Simulation summary

crystal & space group & system & functional & remark & result \\
\hline
Ti$_2$CAs & R$\bar{3}$m & (11$\bar{2}$0) surface plane, 6.3 Å film & PBEsol & - & computed energy band gap 0.0 eV \\
ReSTe & F$\bar{4}$3m & rhenium-site copper (Cu$_{\mathrm{Re}}$), 25% Cu & HSE06 & - & computed E$_{gap}$ (HOMO-LUMO) 0.000 eV \\
MgLa2Cu2 & P4/mbm & (101) surface, 7.0 Å film & r2SCAN & - & specific surface energy 1.0 J/m2 \\
Sc$_6$IrTe$_2$ (scandium iridium telluride) & P31m & - & HSE06 & - & N(E) within ~0.4 eV of E$_F$ 0.738 states/eV per atom \\
MgZn$_3$O$_4$ (magnesium zinc oxide) & Cc & neutral zinc interstitial (Zn$_{\mathrm{i}}$), 32-atom cell & r2SCAN & - & largest displacement of a host atom 0.967 Å \\
Al$_3$B$_2$As$_5$ & I$\bar{4}$m2 & neutral vacant aluminum site (Va$_{\mathrm{Al}}$) (site 1 of 2), 50-atom cell, from the pure elements & TM & doubtful: it includes the strain energy of another functional's geometry & formation enthalpy 2.2 eV \\
Ag$_4$CuIn intermetallic & P3m1 & (11$\bar{2}$0) surface plane, 7.3 Å film & r2SCAN & - & N(E) within ~0.2 eV of E$_F$ 0.336 states/eV per atom \\
Cs2Cu2CrTe4 & C2/m & - & HSE12s & - & net magnetic moment μ 0.3 μB per atom \\
Pd5Ag3 & Fmmm & (110) surface, 9.1 Å film & PBEsol & - & specific surface energy 1.4 J/m2 \\
Mg2SeS & P4/mmm & - & PBEsol & - & ρ$_{calc}$ 3.524 g cm⁻³; average distance from each atom to its closest neighbor 2.658 Å; average distance from Se to its 6 nearest neighbors 2.659 Å; average distance from S to its 6 nearest neighbors 2.659 Å \\
Ca$_3$Rh$_8$In intermetallic & Cm & neutral antisite calcium on the rhodium sublattice (Ca$_{\mathrm{Rh}}$) (site 4 of 4), 36-atom cell & r2SCAN & - & average outward breathing displacement of the defect's nearest neighbours 0.077 Å; largest displacement of a host atom 0.169 Å \\
Ta$_5$Rh intermetallic & Cmmm & (010) surface plane, 13.6 Å film & r2SCAN & - & workfunction 4.8 eV \\
MgZnGe$_4$O$_{10}$ & C2 & - & HSE06 & - & computed energy band gap 4.2 eV \\
BaAl$_2$Ti$_2$O$_8$ (barium aluminum titanium oxide) & P$\bar{3}$ & (10$\bar{1}$1) surface plane, 8.2 Å film & HSE06 & - & computed energy band gap 5.7 eV \\
Hf$_3$Co$_2$Au$_3$ intermetallic & P$\bar{6}$2m & (10$\bar{1}$0) surface plane, 6.0 Å film & r2SCAN & - & specific surface energy 2.4 J/m2 \\
Ir$_4$NiCuGa$_2$ intermetallic & P4/mmm & nickel-site iron (Fe$_{\mathrm{Ni}}$), 1 in 4 & PBEsol & - & lattice parameter a 4.203 Å; unit cell dimension c 5.959 Å; average distance from the impurity site to the 8 nearest atoms 2.574 Å; relative change in volume per atom 0.393 % \\
V$_3$Al intermetallic & Pm$\bar{3}$n & aluminum-site arsenic (As$_{\mathrm{Al}}$), 1 in 8 & PBEsol & - & N(E) within ~0.4 eV of E$_F$ 1.413 states/eV per atom; total spin moment m$_s$ of the cell 0.000 μB; highest spin moment of any atom 0.000 μB \\
W$_7$Ni$_6$ intermetallic & R$\bar{3}$m & (10$\bar{1}$1) surface plane, 12.2 Å film & vdW-DF3-opt1 & - & computed energy band gap 0.0 eV \\
PdCuSn intermetallic & I4/mmm & (001) surface plane, 13.5 Å film & HSE06 & doubtful: it includes the strain energy of another functional's geometry & specific surface energy 0.8 J/m2 \\
In$_3$Al$_2$P$_3$Sb$_2$ & Cm & (010) surface plane, 6.3 Å film & PBEsol+D3(BJ) & doubtful: it includes the strain energy of another functional's geometry & specific surface energy 0.9 J/m2 \\
Ba$_2$CaS$_3$ (barium calcium sulfide) & Immm & (100) surface plane, 8.6 Å film & HSE06 & - & specific surface energy 0.7 J/m2 \\
Gd2Au2Sn & P4/mbm & (100) surface, 3.9 Å film & HSE03 & doubtful: it includes the strain energy of another functional's geometry & specific surface energy 1.1 J/m2 \\
Zr$_4$GeC$_2$As & P$\bar{6}$m2 & (11$\bar{2}$0) surface plane, 5.0 Å film & HSE03 & - & workfunction 3.5 eV \\
Y$_2$GaAu intermetallic & Amm2 & - & r2SCAN & - & N(E) within ~0.4 eV of E$_F$ 0.656 states/eV per atom \\